Calculated properties

[HSE06 on r2SCAN geometries] InGaZnO₄ (amorphous, quench rate = 3 K/ps), Zn atom (bonded to 4 O at 1.90 to 2.27 Å), pristine, quenched model 7 (remark: such values missed their lab check; a learned potential made the glass): ⁶⁷Zn C_Q = 42.8 MHz